Within HSE06-D3(BJ)//r²SCAN+rVV10, the ligand transfer F* + Al(C2H5)3 → C2H5* + AlF(C2H5)2, which hands C2H5 to a top Zn atom (originally bonded to 4 F and 1 O) on F-terminated wurtzite ZnO(10-10) with 11.9 F/nm² (1.34 nm² supercell) (remark: not checked against measurements; its electronic state is in doubt; the surface is metastable, as it has a lower form) is found to have an energy of the adsorbed products relative to the separated reactants, before desorption of -2.22 eV and an E_des(product) of 1.71 eV.

Within optB88-vdW//rev-vdW-DF2, the reaction CCH2CHCCCH2CHC* + O* → CCHCH2CCCHCHC* + OH* on the Ir(111) surface (remark: not checked against measurements) is found to have a reaction energy with each species adsorbed separately of 0.00 eV.

The reaction [C4H9S]* + Hf(NMe2)4 → NMe2* + [C4H9S]Hf(NMe2)3 (Hf(NMe2)4 = tetrakis(dimethylamido)hafnium) at a full inhibitor layer of butanethiol (bound by BuSH → C4H9S* + H*; 5.1 per nm²), less one molecule per cell, on bare C54 TiSi2(001) surface (surface cell area 1.57 nm²) was studied in r²SCAN+rVV10 (remark: not checked against measurements; the slab has a lower form), where its reaction energy including product desorption, relative to the separated reactants equals 1.06 eV.

Within HSE06-D3(BJ)//r²SCAN+rVV10, the reaction O-H* + HfCl4 → O-HfCl3* + HCl (first ligand exchange) on a-InGaZnO4 with 6.9 OH/nm² (1.16 nm² supercell) (remark: not checked against measurements; one patch of a glass that a learned potential made) is found to have an E_rxn (separated products vs. separated reactants) of -1.49 eV, an E(adsorbed products) − E(separated reactants), before desorption of -1.97 eV and an energy required to desorb the gaseous product of 0.47 eV.

the reaction Ti(CH3CH(CH3)O)(NH)* → Ti(CH3CH(CH3)OH)N* on N/Ti-terminated TiN(100) was studied in RPBE//rev-vdW-DF2 (remark: this method puts whole depositions too far uphill), where its reaction energy with each species adsorbed separately equals 1.70 eV.

the reaction SiCl3CH3* → SiCl2CH3* + Cl* on Si-terminated Mo3Si(110) was studied in rev-vdW-DF2 (remark: not checked against measurements), where its reaction energy with each species adsorbed separately equals -0.89 eV.

Cl–H bond scission in HCl* to give Cl* and H* on Si-terminated hexagonal MoSi2(10-11) was studied in rev-vdW-DF2 (remark: not checked against measurements), where its reaction energy with each species adsorbed separately equals -1.51 eV.

Within rev-vdW-DF2, the reaction Ru(chd)(CO)2* → Ru(chd)(CO)* + CO* on Ru(10-11) (chd: 1,3-cyclohexadiene) (remark: this method puts whole depositions too far uphill) is found to have a reaction energy with each species adsorbed separately of -0.59 eV.